Calculated properties

a single Mo adatom on Cu(110) under 3% of biaxial tension
functional: transition-state theory on RPBE with r²SCAN+rVV10's prefactor
remark: not checked against measurements; the adatom is metastable, as it's lower once it enters or rearranges the surface; the prefactor is assumed, and may be tenfold off; only a scale, as the barrier is under 3 kT
surface exchange rate per path for the adatom at 400 °C: 7.9e+10 s⁻¹

single Au adatom on a (1×1) Au monolayer on W(110)
functional: transition-state theory on PBEsol with r²SCAN+rVV10's prefactor
remark: not checked against measurements; the added element's arrangement is assumed; the prefactor is assumed, and may be tenfold off
surface exchange rate per path for the adatom at 25 °C: 0.00068 s⁻¹
surface exchange rate per path for the adatom at 100 °C: 0.76 s⁻¹
surface exchange rate per path for the adatom at 250 °C: 2300 s⁻¹
surface exchange rate per path for the adatom at 400 °C: 190000 s⁻¹